Computed values

A Cl atom (in Cl3Hf; bonded to Hf) of the adsorbed product of the step HfCl4 → HfCl3* + Cl* on clean h-La2O3(0001) surface (adsorbate coverage of 0.83 per nm²) was studied in r2SCAN ΔSCF on r2SCAN+rVV10 geometries (remark: not checked against measurements; the product may have lower forms), where its initial-state contribution to the Cl 2p3/2 core-level shift relative to Cl bonded to Hf in gas-phase HfCl4 equals -2.50 eV.

Be-alloyed rock-salt MgO containing 4 Be in place of Mg per 16 formula units (single quasirandom cell, (001) film, biaxial strain ε_∥ = -1%, SG P1) was studied in DFT-LDA (remark: not checked against measurements), where its strain energy with respect to the stress-free structure equals 3.1 meV per formula unit and its mean in-plane stress (positive for tension) equals -2.9 GPa.

An H atom (no metal; nearest O at 2.88 and 2.93 Å; H at 0.767 Å) at an O vacancy holding two H (charge +1; as H2; the missing O was bonded to 1 In, 1 Ga and 1 Zn; nearest metals In at 2.1 Å, Zn at 2.4 Å, Zn at 2.9 Å, Ga at 3.0 Å and Ga at 3.2 Å) in a-InGaZnO4 model prepared by cooling at 3 K/ps was studied in LAK on r2SCAN geometries (remark: a learned potential made the glass; it may ionize in a larger cell; this form is never the stable one in HSE06), where its s-orbital spin population in the atom's PAW sphere equals -0.008 electrons.

the reaction of H3PO4 with Sc(OH)2(H2O)–NHSc(OH)2(H2O) (model compound for ScN) that cleaves the Sc–N linkage in aqueous solution (3 additional explicit waters, etchant concentration 1 mol/L, via initial coordination of the entering group to the metal) was studied in LC-ωPBE-D3(BJ)/SMD//B3LYP-D4 (remark: this method missed its lab check; includes the metal's uptake of water; the metal may hold too few waters; forms with a further bridge, which can be much lower, were left out), where its relative Gibbs energy of the pre-reactive complex (25 °C, separated reactants as zero) equals -100.2 kJ/mol, its Gibbs energy of activation Δ‡G for TS1 measured from the isolated reactants (formation of the Sc-O bond, 25 °C) equals -93.7 kJ/mol, its Gibbs free energy of the first intermediate (bond intact, new non-water ligand on the metal) relative to the separated reactants at 25 °C equals -134.8 kJ/mol, its free energy of the second transition state (formation of the Sc–O bond) relative to the isolated reactants at 25 °C equals -103.5 kJ/mol, its Gibbs free energy of the second intermediate (bond intact, new non-water ligand on the metal) relative to the separated reactants at 25 °C equals -138.8 kJ/mol and its G(product complex) − G(separated reactants) at 25 °C equals -193.2 kJ/mol.

The reaction [C5H14NSi]* + SiH2(NEt2)2 → NEt2* + [C5H14NSi]SiH2(NEt2)* (SiH2(NEt2)2 = bis(diethylamino)silane) at a full inhibitor layer of (dimethylamino)trimethylsilane (bound by SiMe3(NMe2) → SiC5H14N* + ½ H2; 2.0 per nm²) on bare tungsten(110) (in-plane cell area 1.48 nm², pressure of the gas 10 Pa) was studied in transition-state theory on optB88-vdW//r2SCAN+rVV10 (remark: not checked against measurements; from a constrained structure, not a true saddle; the final products' energy is unknown; with estimated vibrations), where its log10 of the net turnover frequency in s⁻¹ at 150 °C, neglecting competing reactions equals -42.2, its log10 of the net turnover frequency in s⁻¹ at 250 °C, neglecting competing reactions equals -34.8 and its log10 of the net turnover frequency in s⁻¹ at 350 °C, neglecting competing reactions equals -29.8.

the aqueous conversion of [Sn(OH)(H2O)5]³⁺ (octahedral, singlet) to [Sn(OH)(H2O)6]³⁺ (pentagonal bipyramidal, singlet) (atom balance closed with H2O(liq)) was studied in ωB97M-V/SMD//B3LYP-D4 with no outer waters (remark: not checked against measurements), where its standard-state Gibbs free energy change (25 °C) equals 6.0 kJ/mol.

Within B3LYP-D4/C-PCM, the third transition state in the aqueous cleavage of the Si-N bond of SiF3-NHSiH3 (a cluster model of silicon nitride) by HF with H3PO4 (3 further explicit waters, etchant at 1 mol/L, its parts already together, associative path; at this point: Si-O forms) is found to have a length of the Si–N bond to the leaving group of 1.928 angstrom, a magnitude of the imaginary vibrational frequency of 79 cm-1, a length of the forming Si–O bond of 3.067 angstrom and an angle of the bond being formed to the leaving-group bond of 85 degrees.

Within harmonic transition-state theory on RPBE//rev-vdW-DF2, decomposition of adsorbed SiH2SiH2 to 2 SiH2* on tetragonal WSi2(112) terminated by Si is found to have a log10 of the rate constant of the forward reaction in s⁻¹ at 200 °C of 2.1, a log10 of the rate constant of the forward reaction in s⁻¹ at 300 °C of 4.0, a log10 of the rate constant of the forward reaction in s⁻¹ at 400 °C of 5.3 and a 300 °C reverse rate constant per site at unit coverages, log10(k/s⁻¹) of 5.1.

HfO2 in the polar orthorhombic Pca2_1 phase ((101) film with ε_xx = ε_yy = +2% in the film plane, monodomain, index 1 for the long axis, index 3 for the polarization direction relative to fluorite) was studied in r2SCAN+rVV10 (remark: not checked against measurements), where its piezoelectric modulus e33 equals -1.45 C m⁻², its piezoelectric modulus e31 equals -2.27 C m⁻², its piezoelectric modulus e32 equals -1.48 C m⁻², its piezoelectric modulus e15 equals -0.34 C m⁻² and its piezoelectric modulus e24 equals 0.65 C m⁻².

LaPt in Cmcm was studied in RPBE (remark: not checked against measurements), where its electron-phonon coupling parameter equals 0.377, its λ_tr along the a axis equals 0.366, its electron–phonon transport coupling parameter λ_tr for current along b equals 0.360, its c-axis transport electron–phonon coupling constant equals 0.353 and its logarithmically averaged phonon energy ħω_log equals 8.08 meV.

tetragonal (P42/nmc) ZrO2 co-doped with La on 6.25% and Gd on 6.25% of the cation sites, with compensating vacancies on 3.12% of the O sites (0 GPa, Zr28La2Gd2O62 quasirandom supercell, single configuration) was studied in r2SCAN+rVV10 (remark: not checked against measurements; 4f levels left out), where its computed energy band gap (counting any defect levels) equals 4.37 eV.

a free-standing (100) slab of polar orthorhombic (Pca21) ZrO2 with 2 cation layers (polar axis: c, surface substitution: one O by 2 F, substitutions per face: 2, cell area: 26 Å²) was studied in r2SCAN+rVV10 (remark: not checked against measurements; the k-mesh can miss a band edge), where its χ (bulk CBM, two-surface average) equals 5.24 eV.